{"compound": "marcasite FeS2", "space_group": "Pnnm", "system": "neutral Fe interstitial, 24-atom cell, Fe-rich", "method": "r²SCAN", "formation energy E_f [eV]": 3.01}
{"compound": "RhPt4Al5", "space_group": "P4/m", "system": "(110) surface, 9.5 Å film", "method": "r²SCAN", "mean density of states in a window of roughly ±0.2 eV centred on E_F [states/eV per atom]": 0.415}
{"compound": "ZrTi₂Pd₃GeSi₂", "space_group": "Cm", "method": "GGA-PBEsol", "onset of the high-absorption region (α ≥ 10/μm) [eV]": 1.507, "reflectance at 589 nm [%]": 59.86, "real refractive index (589 nm)": 5.177, "Im(ñ) at 589 nm": 3.665, "real refractive index (193 nm)": 1.353, "Im(ñ) at 193 nm": 2.672}
{"compound": "RhBi₂", "space_group": "P1̄", "system": "neutral interstitial oxygen atom (Oᵢ), 24-atom cell", "method": "SCAN", "mean density of states in a window of roughly ±0.4 eV centred on E_F [states/eV per atom]": 0.386}
{"compound": "KNaLaNbO5", "space_group": "P4/nmm", "system": "(100) surface, 8.6 Å film", "method": "HSE06", "electron affinity [eV]": 0.98}
{"compound": "TaPt5", "space_group": "C2/m", "system": "(010) surface, 7.8 Å film", "method": "r2SCAN+SOC", "remark": "doubtful: it includes the strain energy of another functional's geometry", "γ_surf [J m-2]": 2.44}
{"compound": "CaY₂As₂ (101) surface", "space_group": "P4/mbm", "system": "10.5 Å film", "method": "vdW-DF-cx", "remark": "doubtful: it includes the strain energy of another functional's geometry", "γ_surf [J m-2]": 1.51}
{"compound": "LaY₂InO", "space_group": "P4/mmm", "system": "neutral interstitial oxygen (Oᵢ), 30-atom cell, from the pure elements", "method": "SevenNet-0 (machine-learned potential)", "formation energy E_f [eV]": -4.58}
{"compound": "ThCr2Si2-type BaRu₂As₂ (101) surface", "system": "11.8 Å film", "method": "GGA-PBEsol", "mean density of states in a window of roughly ±0.2 eV centred on E_F [states/eV per atom]": 0.651}
{"compound": "In7P2As2Sb3", "space_group": "I-4m2", "system": "neutral As vacancy, 28-atom cell", "method": "r²SCAN", "theoretical electronic gap between occupied and empty levels [eV]": 0.000}
{"compound": "CoC₄N₂H₄Cl₂", "space_group": "Cmmm", "system": "two-dimensional structure, 1 layer", "method": "HSE06", "total magnetic moment per atom [μB/atom]": 0.23}
{"compound": "Pd3S", "space_group": "Cmcm", "system": "(100) surface, 3.7 Å film", "method": "v2-sregTM", "E_vac − E_F [eV]": 4.37}
{"compound": "Bi₂O₂BrI", "space_group": "P4mm", "method": "HSEsol", "conduction-band effective mass [m0]": 0.34}
{"compound": "Pb₂MoO₅", "space_group": "I4mm", "method": "ωB97X", "median photon energy hν for optical transitions [eV]": 12.52}
{"compound": "kesterite Cu₂ZnSnSe₄", "system": "substitutional chromium impurity at the tin site (CrSn), 20% Cr", "method": "r²SCAN", "unit-cell edge length a [Å]": 5.669, "c [Å]": 11.33, "mean dopant–neighbour distance over the 4 closest atoms [Å]": 2.410, "change in cell volume per atom [%]": -1.505}
{"compound": "SrAg₉Zn₃", "space_group": "P1̄", "method": "HSE06", "mean density of states in a window of roughly ±0.4 eV centred on E_F [states/eV per atom]": 0.295}